FeTi15S32 in C2 by DFT-r2SCAN => V/N 19.7 Å³/atom